formula; symmetry; functional; r2SCAN electronic dielectric constant
orthorhombic Sn₃RbAs₃; Pnma; r²SCAN; 10.37
CdZn2Te3; Cc; r²SCAN; 7.79
monoclinic Bi₆TiO₁₆P₂; C2; r²SCAN; 4.80
Ruddlesden-Popper Hf₂Sr₃O₇; Cmc2₁; r²SCAN; 3.87
K2GeSi6O15; Cc; r²SCAN; 2.47
trigonal AlSiTe₃; P3̄1m; r²SCAN; 9.50
rhombohedral GaGeSe; R3̄m; r²SCAN; 8.83
orthorhombic yttrium borate; Cmcm; r²SCAN; 3.34
monoclinic NbSr₂N₃; C2/c; r²SCAN; 5.59
tetragonal Cu₂BaO₂; I4₁/amd; r²SCAN; 5.60
K2MgTe2; Ibam; r²SCAN; 3.92
orthorhombic Ag₂S₃; Fdd2; r²SCAN; 7.10